Calculated properties

| Crystal | Symmetry | System | Method | Remark | Specific surface energy [J/m2] |
|---|---|---|---|---|---|
| NbV₂Ga₂ | C2/m | (001) surface plane, 14.5 Å slab | vdW-DF-C09 | doubtful: it includes the strain energy of another functional's geometry | 2.94 |
| Mn | P63/mmc | (0001) surface, 4.0 Å film | vdW-DF3-opt1 | - | 2.96 |
| BaPd4B | Pnma | (001) surface, 6.0 Å film | DFT-PBEsol | - | 1.10 |
| PdNiIn₂Bi | P3m1 | (11-20) surface plane, 4.5 Å slab | r²SCAN+rVV10 | doubtful: it includes the strain energy of another functional's geometry | 0.83 |
| In₃Te₂ | R-3m | (11-20) surface plane, 6.5 Å slab | hybrid DFT (HSE06) | doubtful: it includes the strain energy of another functional's geometry | 0.24 |
| Zr₂O | P-3m1 | (11-20) surface plane, 6.5 Å slab | DFT (LDA) | doubtful: it includes the strain energy of another functional's geometry | 2.27 |
| La₂PdO₂ | I4/mmm | (100) surface plane, 3.9 Å slab | AM05 | doubtful: it includes the strain energy of another functional's geometry | 0.77 |
| SrRuPb₂O₆ | P2₁/c | (001) surface plane, 8.3 Å slab | DFT (r2SCAN) | doubtful: it includes the strain energy of another functional's geometry | 0.71 |
| Sc₃Cu | Pnma | (010) surface plane, 4.3 Å slab | DFT (r2SCAN) | - | 1.57 |
| MnFe₂PdNi₂ | P4mm | (110) surface plane, 5.5 Å slab | DFT-PBEsol | - | 2.23 |
| SrMg₅P₄ | P-3m1 | (11-20) surface plane, 6.3 Å slab | MACE-MPA-0 (machine-learned potential) | - | 0.84 |
| PdAu₂Zn₆ | C2/m | (100) surface plane, 12.5 Å slab | hybrid DFT (HSE06) | doubtful: it includes the strain energy of another functional's geometry | 1.20 |
| Y2BiSbO8 | Cmmm | (010) surface, 7.2 Å film | SevenNet-0 (machine-learned potential) | - | 0.48 |
| ZrMnGe | Pnma | (010) surface plane, 3.7 Å slab | SCAN+rVV10 | doubtful: it includes the strain energy of another functional's geometry | 2.07 |
| IrCo | P-6m2 | (11-20) surface plane, 6.6 Å slab | DFT (LDA) | doubtful: it includes the strain energy of another functional's geometry | 3.28 |
| Ti₂HgBr₄ | C2/m | (010) surface plane, 6.9 Å slab | MS0 | doubtful: it includes the strain energy of another functional's geometry | 0.17 |